Calculated properties

rev-vdW-DF2//r2SCAN+rVV10 run on W (110), bare, reaction [C2H5O]* + HfCp2Me2 → Me* + [C2H5O]Hf(C5H5)2Me (HfCp2Me2 = bis(cyclopentadienyl)dimethylhafnium) at a full inhibitor layer of ethanol (bound by EtOH → C2H5O* + ½ H2; 6.7 per nm²), supercell area of 1.48 nm² (remark: not checked against measurements; a higher saddle may lie on the way; an inhibitor lifts off the surface, over an unknown barrier; includes a rearrangement of the surface; the top may be a constrained point on the way into the layer) finished: apparent barrier (transition state vs. separated reactants) = 2.08 eV
optB88-vdW//r2SCAN+rVV10 run on amorphous HfO2 surface bearing 6.7 OH groups per nm², reaction O-H* + Hf(OtBu)4 → O-Hf(OtBu)3* + tBuOH (Hf(OtBu)4 = tetrakis(tert-butoxo)hafnium) at a full inhibitor layer of trimethoxy(propyl)silane (bound by Si(nPr)(OMe)3 + H* → SiC5H13O2* + CH4O; 2.5 per nm²), supercell area of 1.19 nm² (remark: not checked against measurements; from a constrained structure, not a true saddle; one patch of a glass that a learned potential made) finished: apparent barrier (transition state vs. separated reactants) = 3.34 eV, inhibitor-induced shift in transition-state energy (inhibited minus uninhibited surface, each at its best site) = 5.39 eV
optB88-vdW//r2SCAN+rVV10 run on Cu (111), bare, reaction [C4H9S]* + Zr(NMe2)4 → NMe2* + [C4H9S]Zr(NMe2)3 (Zr(NMe2)4 = tetrakis(dimethylamido)zirconium) at a full inhibitor layer of butanethiol (bound by BuSH → C4H9S* + ½ H2; 6.1 per nm²), less one molecule per cell,, supercell area of 1.48 nm² (remark: not checked against measurements; a higher saddle may lie on the way; a surface atom is drawn up, over an unknown barrier; an inhibitor lifts off the surface, over an unknown barrier; from a constrained structure, not a true saddle; the true top may be higher) finished: apparent barrier (transition state vs. separated reactants) = 1.47 eV, activation energy E_a referenced to the adsorbed state = 2.39 eV
rev-vdW-DF2//r2SCAN+rVV10 run on amorphous SiO2 surface bearing 4.1 OH groups per nm², reaction [C6H4N3]* + MoO2Cl2 → Cl* + [C6H4N3]MoO2Cl at a full inhibitor layer of benzotriazole (bound by benzotriazole + OH* → C6H4N3* + H2O; 2.1 per nm²), less one molecule per cell,, supercell area of 1.45 nm² (remark: not checked against measurements; an unconfirmed saddle; one patch of a glass that a learned potential made; the reference layer relaxed to a lower form; the slab has a lower form) finished: apparent barrier (transition state vs. separated reactants) = 0.84 eV, activation energy E_a referenced to the adsorbed state = 1.44 eV
ωB97M-V//r2SCAN+rVV10 run on amorphous Al2O3 surface bearing 7.2 OH groups per nm², reaction O-H* + Hf(NMe2)4 → O-Hf(NMe2)3* + HNMe2 (Hf(NMe2)4 = tetrakis(dimethylamido)hafnium) at a full inhibitor layer of acetylacetone (enol) (bound by Hacac + OH* → C5H7O2* + H2O; 3.6 per nm²), less one molecule per cell,, supercell area of 1.11 nm² (remark: not checked against measurements; an unconfirmed saddle; one patch of a glass that a learned potential made; the slab has a lower form) finished: apparent barrier (transition state vs. separated reactants) = 0.22 eV, activation energy E_a referenced to the adsorbed state = 1.19 eV
optB88-vdW//r2SCAN+rVV10 run on bare Ru(0001), reaction [C6H15O3Si]* + Ru(PhEt)(Et-chd) → [C6H15O3Si]Ru(PhEt)* + Et-chd (Ru(PhEt)(Et-chd) = (1-ethyl-1,4-cyclohexadiene)(ethylbenzene)ruthenium) at a full inhibitor layer of trimethoxy(propyl)silane (bound by Si(nPr)(OMe)3 → SiC6H15O3* + ½ H2; 1.9 per nm²), less one molecule per cell,, 1.57 nm² cell (remark: not checked against measurements; from a constrained structure, not a true saddle; the constraint may raise the top) finished: apparent barrier (transition state vs. separated reactants) = 1.82 eV, activation energy E_a referenced to the adsorbed state = 3.36 eV
HSE06-D3(BJ)//r2SCAN+rVV10 run on non-crystalline Si3N4 with 4.3 surface NH2 and 4.3 surface NH per square nanometer, reaction N-H* + Hf(NMe2)4 → N-Hf(NMe2)3* + HNMe2 (Hf(NMe2)4 = tetrakis(dimethylamido)hafnium) at a full inhibitor layer of butylamine (bound by BuNH2 → C4H11N*; 1.7 per nm²), less one molecule per cell,, supercell area of 1.16 nm² (remark: not checked against measurements; its edge-sharing tetrahedra may be unusually reactive; one patch of a glass that a learned potential made; the slab has a lower form) finished: apparent barrier (transition state vs. separated reactants) = -1.15 eV, activation energy E_a referenced to the adsorbed state = 0.38 eV, inhibitor-induced shift in transition-state energy (inhibited minus uninhibited surface, each at its best site) = -0.22 eV, final-state energy with products adsorbed, relative to reactants at infinite separation = -1.22 eV, overall energy change of reaction from isolated reactants to isolated products = -1.50 eV
r2SCAN+rVV10 run on amorphous TiO2 with 4.1 OH per nm², reaction O-[C6H11]* + MoO2Cl2 → O-MoOCl2(O[C6H11])* at a full inhibitor layer of 3-hexyne (bound by hexyne + H* → C6H11*; 2.7 per nm²), 1.46 nm² cell (remark: not checked against measurements; an unconfirmed saddle; one patch of a glass that a learned potential made) finished: apparent barrier (transition state vs. separated reactants) = 0.24 eV, activation energy E_a referenced to the adsorbed state = 0.99 eV